First-principles data

## Cu2In (001) (#63), 8.5 Å thin film
HSE06 results
remark: doubtful: it includes the strain energy of another functional's geometry
surface energy per unit area: 0.91 J/m^2

## Mg3La4Ge (110) (#123), 13.9 Å thin film
r2SCAN results
surface energy per unit area: 0.81 J/m^2